First-principles data

RuO4* dissociation to RuO3* + O* on CO/Ru(0001) with 5.9 CO species/nm², 1.02 nm² cell by optB88-vdW//rev-vdW-DF2 (remark: the same calculation in rev-vdW-DF2 missed its lab check on clean surfaces' barriers; an adsorbed state may be short-lived; it may split as it lands) => intrinsic activation energy of the surface step, from the adsorbed reactant 0.03 eV
dissociation of SiH3N(CH3)2* into SiH2N(CH3)2* and H* on the Si-terminated NbSi2(10-12) surface precovered with 13.7 Si atoms/nm², 1.53 nm² cell by harmonic transition-state theory on RPBE//rev-vdW-DF2 (remark: the layer has a lower arrangement that the search missed; the barrier may be too high, as the path starts above the reactants' lowest state; may be too fast, as any rise to the separated fragments isn't counted) => log10 of the fraction of gas-phase collisions with the surface that lead to reaction at 300 °C -11.8
zinc-blende ZnS(110), with one H2S for each top Zn, a third of them split into SH and H, C atom (in C2H8N, which has no bond to the surface; bonded to 3 H and N; one of 2 alike) of reacted HNMe2 (turned into C2H8N (with H from the slab, with no bond to the surface)), coverage 0.82 per nm² by r²SCAN ΔSCF on r²SCAN+rVV10 geometries (remark: not checked against measurements; the surface is metastable, as it has a lower form; other products may be lower) => carbon 1s core-electron binding-energy shift relative to C bonded to 3 H and N in gaseous HNMe2 0.19 eV, initial-state part of the C 1s shift (relative to C bonded to 3 H and N in gaseous HNMe2) 1.60 eV, final-state (screening) part of the C 1s shift (relative to C bonded to 3 H and N in gaseous HNMe2) -1.41 eV
amorphous In-Ga-Zn-O (In:Ga:Zn = 2:3:1), In atom (neighbours O at 2.08, 2.09, 2.10 and 2.18 Å; nearest metal Ga at 2.96 Å; 1.67 Å from the defect) with the most spin in its sphere at an O vacancy with one H 4.0 Å away (charge 0; as H on metal; the missing O was bonded to 2 In and 2 Ga; the metals nearest to the vacant site are In at 1.7 Å, Zn at 1.8 Å, Ga at 2.2 Å, Ga at 3.2 Å and Ga at 3.6 Å) by r2SCAN (remark: not checked against measurements; a learned potential made the glass; it may ionize in a larger cell; this method's Ga and In couplings were 30 to 70% too small in two measured radicals; the isotropic part lacks core polarization; this form is never the stable one in HSE06) => Fermi contact term for ¹¹⁵In 1650 MHz, principal hyperfine parameter Aii of ¹¹⁵In (smallest in magnitude) 1578 MHz, intermediate-magnitude principal value of the ¹¹⁵In hyperfine tensor 1587 MHz, largest-magnitude principal value of the ¹¹⁵In hyperfine tensor 1785 MHz
the reactant complex of the gas-phase protolysis HfCl4 + CH3SH → Hf(CH3S)Cl3 + HCl, singlet by PW6B95-D3(BJ)//ωB97X-D3(BJ) (remark: not checked against measurements) => enthalpy change from the free reactants at 298 K -57.0 kJ mol⁻¹
HfN (Fm-3m), one Cl atom captured by the N monovacancy, Cl next to 6 Hf and 12 N by PBEsol on rescaled r²SCAN geometries (remark: not checked against measurements; the small cell strains the interstitial, raising its energy) => binding energy of interstitial chlorine to the vacancy excluding ZPE (positive for attraction) 5.70 eV, Cl–vacancy binding energy (relative to interstitial Cl, positive for attraction, with r2SCAN ZPE correction) 5.70 eV
Mg on Ga's site with added H near the interface of pseudomorphic Al0.25Ga0.75N on GaN(0001), 3.7 Å into the GaN from interface 1, the Ga face, (0001), of GaN against Al0.25Ga0.75N by HSE06 (remark: one site in one model; not checked against measurements) => binding energy of H referenced to interstitial H (5.3 Å into GaN), Fermi energy at the VBM of GaN, positive = bound 0.88 eV, binding energy (bound if positive) versus interstitial H at a depth of 5.3 Å in GaN, Fermi energy at mid-gap of GaN 0.96 eV, energy gained by moving H from an interstitial site 5.3 Å into GaN to the bound site, EF at the conduction-band edge of GaN 0.28 eV
Nd-doped wurtzite GaN with Nd on 33.3% of cation sites, stress-free, one quasi-random Ga32Nd16N48 cell by PBEsol (remark: the same calculation in r2SCAN+rVV10 missed its lab check) => ion-clamped dielectric constant perpendicular to c 7.29, electronic dielectric constant along [0001] 7.28
amorphous In-Ga oxide (In:Ga = 2:1), O atom (neighbours In at 2.19 Å (which has 6 O), In at 2.20 Å (5 O), In at 2.25 Å (6 O), In at 2.30 Å (6 O); 2.02 Å from the defect) at an O vacancy (charge +2; the missing O was bonded to 2 In and 2 Ga; nearest metals Ga at 2.3 Å, Ga at 2.3 Å, In at 2.4 Å, In at 2.4 Å and In at 3.6 Å), 1 eV broadening, energy scale calibrated to ZnO's measured peak by LAK with a full core hole on r²SCAN geometries (remark: such values missed their lab check; a learned potential made the glass) => oxygen K-edge XAS onset (0.25 Mb cross-section threshold) 531.28 eV, O K-edge XAS centroid (528–548 eV) 537.91 eV, location of the 1st of 2 maxima in the O K-edge absorption cross-section 533.1 eV, O K-edge XAS peak position (peak 2 of 2) 537.8 eV
amorphous phase of Ru30Si45O25, melt-quenched by LDA on PBEsol geometries (remark: its elements have begun to separate, so it may depend on the cell's size; a learned potential made the glass) => N(EF) 0.28 states/(eV atom)
TaH2Cl3 + BH3 → TaH3Cl2 + BH2Cl (gas-phase ligand exchange) by collision-limit rate theory on PBE0-D3(BJ)//ωB97X-D3(BJ) (remark: not checked against measurements; no saddle was found, and the real rate may be far lower; the pair may be trapped as a complex) => upper limit to log₁₀ k at 100 °C (high-pressure limit, k in cm³ molecule⁻¹ s⁻¹) -15.1, upper limit to log₁₀ k at 200 °C (high-pressure limit, k in cm³ molecule⁻¹ s⁻¹) -13.6, upper limit to log₁₀ k at 300 °C (high-pressure limit, k in cm³ molecule⁻¹ s⁻¹) -12.6, upper limit to log₁₀ k at 400 °C (high-pressure limit, k in cm³ molecule⁻¹ s⁻¹) -11.9
InAl3As4 (P-43m), Pt on In's site, an ordered alloy by G0W0@r²SCAN + r²SCAN relaxation energies (remark: spin-orbit coupling matters here, and is left out; less sure for a partly filled d or f shell; a charge may not be stable; not converged with the cell's size; not checked against measurements) => ε(2−/3−) − Ev 2.19 eV